First-principles data

With r2SCAN+D3(BJ), we obtain for tetragonal AcZnPO in No. 129 an electron effective mass m* of 0.25 m_0.
Calculations on orthorhombic K3H2F in No. 71 with DFT-r2SCAN yield an electron effective mass m* of 0.69 m_0.
With SG4, we obtain for monoclinic HfGeN2O in No. 9 an electron effective mass m* of 0.70 m_0.
Calculations on La2LuNbO7 in Ama2 with DFT-r2SCAN (remark: doubtful) yield an electron effective mass m* of 1.75 m_0.
With r2SCAN+D3(BJ), we obtain for orthorhombic ZnSbI in No. 63 an electron effective mass m* of 0.19 m_0.
With TASK, we obtain for trigonal ScIn2N3 in No. 156 an electron effective mass m* of 0.19 m_0.
Calculations on orthorhombic Pb4Ti2ZrSnO12 in No. 42 with DFT-r2SCAN (remark: doubtful: two programs disagree under PBEsol) yield an electron effective mass m* of 1.78 m_0.
With r2SCAN+D3(BJ), we obtain for a sheet of rhombohedral Ta2Cr2O11 in No. 166 (N = 2 layers) (remark: doubtful) an electron effective mass m* of 0.81 m_0.
With DFT (LDA), we obtain for orthorhombic NaLiAg4Cl6 in No. 65 an electron effective mass m* of 0.30 m_0.
With rev-vdW-DF2, we obtain for monoclinic Cu2Sb2SeSTe2 in No. 10 (remark: doubtful: the gap is so narrow that the bands may be inverted) an electron effective mass m* of 0.08 m_0.
With DFT-r2SCAN, we obtain for monoclinic In2MnZr2Se6 in No. 12 (remark: doubtful: the gap is so narrow that the bands may be inverted) an electron effective mass m* of 0.62 m_0.
With DFT-HSE06, we obtain for orthorhombic GaB2N3 in No. 38 an electron effective mass m* of 0.54 m_0.
Calculations on tetragonal CaZnSi2N4 in No. 82 with DFT (LDA) yield an electron effective mass m* of 0.38 m_0.
With optB88-vdW, we obtain for monoclinic GaVO4 (gallium vanadate) in No. 12 (remark: doubtful) an electron effective mass m* of 2.00 m_0.
With DFT-PBEsol, we obtain for monoclinic CsAlTe2 in No. 15 an electron effective mass m* of 0.76 m_0.
With WC, we obtain for BaCuSbTe3 in P21/m an electron effective mass m* of 0.19 m_0.
Calculations on monoclinic In3AsS3 in No. 8 with DFT-PBEsol (remark: doubtful: the gap is so narrow that the bands may be inverted) yield an electron effective mass m* of 0.09 m_0.
Calculations on monoclinic Ca2HgBr6 in No. 12 with HSE06+D3(BJ) yield an electron effective mass m* of 0.42 m_0.
Calculations on a sheet of monoclinic Hf3TiS3Se5 in No. 6 (thickness 1 layer) with HISS yield an electron effective mass m* of 0.41 m_0.
Calculations on triclinic BaSr3Sn2Te6 in No. 1 with DFT-PBEsol (remark: doubtful) yield an electron effective mass m* of 0.22 m_0.
Calculations on tetragonal PbCl2F in No. 139 with DFT-r2SCAN yield an electron effective mass m* of 0.28 m_0.
Calculations on Be6Hg2Mg3ZnTe12 in Cm with DFT-HSE06 (remark: doubtful) yield an electron effective mass m* of 0.35 m_0.
With HSE06+D3, we obtain for a sheet of trigonal SnPt2Se6 in No. 162 (thickness 1 layer) an electron effective mass m* of 0.48 m_0.
With WC, we obtain for monoclinic Sn2HfF8 in No. 12 (remark: doubtful) an electron effective mass m* of 1.03 m_0.